Simulation summary

[r²SCAN-D4/SMD//B3LYP-D4] the aqueous cleavage of the Si-N bond of SiF3-NHSi(NH2)3 (a cluster model of silicon nitride) by HF with H3O⁺, 3 further explicit waters, etchant at 1 mol/L, its parts already together, associative path (remark: this method missed its lab check; ωB97M-V's Si-N barriers are far below those from measured etch rates): effective activation Gibbs energy at 25 °C (maximum rise above the lowest preceding minimum, reactants included) = 32.3 kJ mol⁻¹, log10 of the per-bond transition state theory rate in s⁻¹ at 25 °C with 1 M preformed etchant complex = 7.1
[RPBE ΔSCF on r²SCAN+rVV10 geometries] bare Ir(111) surface, C atom (in C3NiO3; bonded to O and Ni, and to Ir of the surface; one of 2 alike) of the adsorbed product of the step Ni(CO)4 → Ni(CO)3* + CO*, 0.98 nm⁻² coverage (remark: not checked against measurements; the product may have lower forms): C 1s BE shift (adsorbate-free surface WF added, ref. C bound to O and Ni in Ni(CO)4 gas) = -2.60 eV
[harmonic transition-state theory on rev-vdW-DF2] reaction Ti(CH3)Cl3* + Si* → Ti(CH3)Cl2* + SiCl* on Si/Ti-terminated C54-TiSi2(131) (axes a < b < c) (remark: this method missed its lab check on barriers; the barrier may be too low, as DFT didn't follow the whole path): log₁₀(k_1/s⁻¹), forward step, per site with θ = 1 for each adsorbed reactant, T = 200 °C = 3.1, log₁₀(k_1/s⁻¹), forward step, per site with θ = 1 for each adsorbed reactant, T = 300 °C = 4.9, log₁₀(k_1/s⁻¹), forward step, per site with θ = 1 for each adsorbed reactant, T = 400 °C = 6.2, log10(k_rev/s⁻¹) at 300 °C, per site at unit coverages = 4.7
[r2SCAN meta-GGA] sapphire (aluminium oxide), Tc on the Al site (Tc(Al)), spin state with total moment 3 μB for defect charge +1 and 2 μB for defect charge 0 (remark: such values missed their lab check): emission linewidth at 0 K for electron capture by the +1 charge state = 0.72 eV, emission linewidth at 0 K for hole capture by the 0 charge state = 0.71 eV
[r²SCAN with HSE06 band edges] dizinc stannate (space group P4122, No. 91), Zr on the Sn site (Zr(Sn)): single stable charge state of the dopant = 0.00 e
[LC-ωPBE-D3(BJ)/SMD//B3LYP-D4] Si–N bond cleavage by aqueous H2F3⁻ in the silicon nitride cluster model Si(OH)3-NHSi(OH)3, associative attack at 1 molar etchant, with 3 more water molecules included explicitly (remark: this method missed its lab check; the change with temperature is unreliable; ωB97M-V's Si-N barriers are far below those from measured etch rates): log₁₀(k_TST/s⁻¹) per bond (80 °C, [etchant] = 1 M) = 4.4
[r2SCAN meta-GGA] Zn7MgSe8 (space group F-43m, No. 216), In on the Zn site (In(Zn)), ordered compound, not a random alloy, Wyckoff site 4b, 4 × Se at d_avg = 2.47 Å: d_min(In–Se), q = +1 = 2.57 Å, indium displacement from the lattice site in the +1 charge state = 0.01 Å
[DLPNO-CCSD(T)/CBS//B3LYP-D4 plus ωB97M-V/SMD solvation] the aqueous cleavage of the Si-C bond of SiF3-CH2OH (a cluster model of a low-k film, as made or after a plasma) by water, 3 further explicit waters, in pure water, associative path (remark: this method missed its lab check; the change with temperature is unreliable): log10 of the per-bond transition state theory rate in s⁻¹ at 80 °C in pure H2O = -10.2, log10 of the per-bond transition state theory rate in s⁻¹ at 160 °C in pure H2O = -7.5